diffusion of the pair of substitutional As and a vacancy on Si sites along the (112)[1-10] symmetric tilt grain boundary in C11b MoSi2 by RPBE (remark: not checked against measurements) → E_segr vs the same defect in bulk MoSi2 (<0 = bound) -1.77 eV